First-principles data

Crystal; Space group; System; Method; Remark; Result; experiment
CsLi2BiBr6; R-3; +1% biaxial strain in the (10-10) plane, other dimensions held; PBEsol+D3(BJ); -; calculated smallest direct gap 3.369 eV; -
YHfIr2Al; I-4m2; -; HSE06; -; lowest optical phonon at the zone centre (negative if imaginary) 90.74 cm⁻¹; -
HgCdSe2; Cm; -; PBEsol; -; lowest optical phonon at the zone centre (negative if imaginary) 21.88 cm⁻¹; -
Ni2AuSi; P4/mmm; on the lattice of Ni2AuGa; r2SCAN; doubtful; "density of states within about 0.2 eV of the Fermi level 0.706 states/eV per atom; largest spin moment on one atom 0.140 μB; Drude plasma energy (along c) 4.337 eV; resistivity times mean free path, ρλ (in the basal plane) 9.169 10⁻¹⁶ Ω m²; resistivity times mean free path, ρλ (along c) 10.26 10⁻¹⁶ Ω m²"; -
W2MnSe4Te2; P3m1; -; optB88-vdW; not the ground state; volume 22.9 Å³/atom; -
NaYBi2O6; R3; -; BLYP; -; volume 16.0 Å³/atom; -
AgGaPH; P3m1; -; PET-MAD-S 1.6 (machine-learned potential); -; formation energy 0.11 eV/atom; -
α-SnS; -; under biaxial strain of +2% in the (100) plane; LAK; -; calculated band gap 1.83 eV; unstrained SnS (Pnma): band gap 1.06 eV (single crystal, 300 K, indirect, XPS and IPES)